DFT results

## Ir-Sn compound IrSn4 (P3121), (10-10)-oriented surface, terminated by 2 Sn, with Sn beneath
DFT (r2SCAN) results
work function Φ: 4.2 eV

## rutile germania, S_i migration, q=0
DFT (r2SCAN) results
energy barrier for migration along [0 0 1]: 0.90 eV
activation barrier for 3D migration (upper bound): 1.71 eV

## tetragonal double perovskite Sr2GaSbO6, silicon at the gallium position, under the most favorable growth conditions for the defect
r²SCAN with HSE06 band edges results
midgap formation energy: 1.13 eV

## BaMgGe (barium magnesium germanide) (P4/nmm), (001)-oriented surface, Ba-terminated, with Ge beneath
DFT (r2SCAN) results
perpendicular relaxation of the outermost barium atoms away from the slab's central plane: 0.01 Å

## SbAsTeSe2 (R3m), antisite antimony on the arsenic sublattice, under the most favorable growth conditions for the defect
r²SCAN+rVV10 with HSE06 band edges results
defect formation energy at the valence band maximum (q = 0): 0.10 eV

## CoPdSb2 (P-3m1), (10-10) surface, ending in Sb over CoPd
DFT (r2SCAN) results
surface energy σ: 0.9 J m-2

## ordered Ga0.25Al0.75N (Cm), magnesium at the gallium position
r²SCAN with HSE06 band edges results
remark: further charges may be stable
(0/−) thermodynamic transition level above the valence band edge: 0.95 eV
(0/−) thermodynamic transition level below the conduction band edge: 3.94 eV

## AgMg3Cl8 (silver magnesium chloride) (C2/m)
r²SCAN+rVV10 results
convex hull distance ΔE_hull: 18 meV atom⁻¹
atomization energy per atom: 3.39 eV atom⁻¹
ρ_calc: 2.86 g cm⁻³